First-principles data

formula	symmetry	method	result	lab value
Sr2Co4GaSi3	P4mm	r2SCAN	theoretical density 5.57 g cm⁻³; formation energy with respect to competing phases 50 meV/atom; atomization energy per atom 4.32 eV atom⁻¹; electronic DOS g(EF) 0.37 per eV per atom	-
SiO2	Cm	r2SCAN+rVV10	theoretical density 1.82 g cm⁻³; formation energy with respect to competing phases 45 meV/atom; atomization energy per atom 6.52 eV atom⁻¹	SiO2 (amorphous, fused quartz fiber): density 2.2 g/cm³; SiO2 (α-quartz, P3121): cohesive energy 6.3861 eV per atom (0 K)
YZr4N4	C2/m	r2SCAN+rVV10	theoretical density 6.77 g cm⁻³; formation energy with respect to competing phases 38 meV/atom; atomization energy per atom 7.08 eV atom⁻¹; electronic DOS g(EF) 0.43 per eV per atom	-
beta-MoB2	R-3m	r2SCAN+rVV10	theoretical density 7.16 g cm⁻³; formation energy with respect to competing phases -56 meV/atom; atomization energy per atom 6.66 eV atom⁻¹; electronic DOS g(EF) 0.30 per eV per atom	density 7.12 g/cm³ (rhomb); MoB2 (hexagonal, P6/mmm): cohesive energy 6.55 eV per atom (atomization energy from thermochemical data at 298 K)
Sc2GaAl	Fm-3m	PBEsol	theoretical density 4.20 g cm⁻³; formation energy with respect to competing phases 26 meV/atom; electronic DOS g(EF) 0.41 per eV per atom	-
PtAuGa2	P-3m1	r2SCAN	theoretical density 12.32 g cm⁻³; formation energy with respect to competing phases 27 meV/atom; atomization energy per atom 4.15 eV atom⁻¹; electronic DOS g(EF) 0.34 per eV per atom	-
Na4TaN3	Ibca	r2SCAN	theoretical density 4.46 g cm⁻³; formation energy with respect to competing phases -42 meV/atom; atomization energy per atom 3.96 eV atom⁻¹	-
Li2Pb5Cl12	C2/m	r2SCAN+rVV10	theoretical density 4.78 g cm⁻³; formation energy with respect to competing phases 50 meV/atom; atomization energy per atom 3.37 eV atom⁻¹	-
CaNi4Ga2	I4/mcm	r2SCAN	theoretical density 6.90 g cm⁻³; formation energy with respect to competing phases 35 meV/atom; atomization energy per atom 4.13 eV atom⁻¹; electronic DOS g(EF) 0.67 per eV per atom	-
Ta2Mo2C3	C2/m	PBEsol	theoretical density 11.94 g cm⁻³; formation energy with respect to competing phases 39 meV/atom; electronic DOS g(EF) 0.41 per eV per atom	-
Ba6La2In4O15	Cc	r2SCAN	theoretical density 6.33 g cm⁻³; formation energy with respect to competing phases 32 meV/atom; atomization energy per atom 5.30 eV atom⁻¹	-
La11Ni4In9	Cmmm	r2SCAN	theoretical density 7.10 g cm⁻³; formation energy with respect to competing phases -4 meV/atom; atomization energy per atom 4.06 eV atom⁻¹; electronic DOS g(EF) 0.61 per eV per atom	-
Tl9SbTe6	I4	r2SCAN+rVV10	theoretical density 8.73 g cm⁻³; formation energy with respect to competing phases -16 meV/atom; atomization energy per atom 2.75 eV atom⁻¹	-
MnTi3S8	R-3m	r2SCAN+rVV10	theoretical density 3.22 g cm⁻³; formation energy with respect to competing phases 29 meV/atom; atomization energy per atom 4.88 eV atom⁻¹; electronic DOS g(EF) 0.02 per eV per atom	-
Ga4SiS4	Pa-3	r2SCAN	theoretical density 3.83 g cm⁻³; formation energy with respect to competing phases 31 meV/atom; atomization energy per atom 3.75 eV atom⁻¹	-
HfCd8Zn7Si16P32	I-4	r2SCAN	theoretical density 3.82 g cm⁻³; atomization energy per atom 3.57 eV atom⁻¹	-
LiYb2Cl5	C2/c	r2SCAN+rVV10	theoretical density 5.18 g cm⁻³; formation energy with respect to competing phases -1 meV/atom; atomization energy per atom 4.14 eV atom⁻¹	-
UNi2Ge2	I4/mmm	r2SCAN	theoretical density 10.30 g cm⁻³; formation energy with respect to competing phases 13 meV/atom; atomization energy per atom 5.03 eV atom⁻¹; electronic DOS g(EF) 0.54 per eV per atom	-
Bi3SbTe2	C2/c	r2SCAN+rVV10	theoretical density 8.52 g cm⁻³; formation energy with respect to competing phases 105 meV/atom; atomization energy per atom 2.63 eV atom⁻¹; electronic DOS g(EF) 0.64 per eV per atom	-
ZrCl	R-3m	r2SCAN+rVV10	theoretical density 4.66 g cm⁻³; formation energy with respect to competing phases -57 meV/atom; atomization energy per atom 5.23 eV atom⁻¹; electronic DOS g(EF) 0.23 per eV per atom	-
Th5Al6	Cmmm	r2SCAN	theoretical density 7.63 g cm⁻³; formation energy with respect to competing phases 16 meV/atom; atomization energy per atom 5.06 eV atom⁻¹; electronic DOS g(EF) 0.54 per eV per atom	-
VTe2	P-3m1	r2SCAN+rVV10	theoretical density 6.57 g cm⁻³; formation energy with respect to competing phases 105 meV/atom; atomization energy per atom 3.73 eV atom⁻¹; electronic DOS g(EF) 0.57 per eV per atom	-
CsHg2Bi	Pnma	r2SCAN	theoretical density 6.87 g cm⁻³; formation energy with respect to competing phases 114 meV/atom; atomization energy per atom 1.18 eV atom⁻¹; electronic DOS g(EF) 0.10 per eV per atom	-
MgZn26O27	F-43m	HSE06	theoretical density 5.56 g cm⁻³; formation energy with respect to competing phases 15 meV/atom	-
HfTiPd6	P6_3/mmc	MS2	theoretical density 11.94 g cm⁻³; electronic DOS g(EF) 0.21 per eV per atom	-
ScTi3As2	I4mm	r2SCAN	theoretical density 5.55 g cm⁻³; formation energy with respect to competing phases 14 meV/atom; atomization energy per atom 4.99 eV atom⁻¹; electronic DOS g(EF) 0.57 per eV per atom	-
LiHfSe2	P-3m1	r2SCAN	theoretical density 7.20 g cm⁻³; formation energy with respect to competing phases 13 meV/atom; atomization energy per atom 4.72 eV atom⁻¹; electronic DOS g(EF) 0.34 per eV per atom	-
Ir2OsTe8	P-1	r2SCAN+rVV10	theoretical density 9.87 g cm⁻³; formation energy with respect to competing phases 7 meV/atom; atomization energy per atom 4.22 eV atom⁻¹; electronic DOS g(EF) 0.09 per eV per atom	-
Y3InC	Pm-3m	r2SCAN	theoretical density 5.49 g cm⁻³; formation energy with respect to competing phases -109 meV/atom; atomization energy per atom 5.17 eV atom⁻¹; electronic DOS g(EF) 0.07 per eV per atom	-
Li4Fe3GaO8	R-3m	r2SCAN+U+rVV10	theoretical density 4.54 g cm⁻³; formation energy with respect to competing phases 31 meV/atom	-
SmCd2Pb	P4/mmm	r2SCAN+rVV10	theoretical density 9.69 g cm⁻³; formation energy with respect to competing phases -12 meV/atom; electronic DOS g(EF) 0.33 per eV per atom	-
CdSbO2F	P21/c	r2SCAN+rVV10	theoretical density 5.40 g cm⁻³; formation energy with respect to competing phases 42 meV/atom; atomization energy per atom 3.83 eV atom⁻¹	-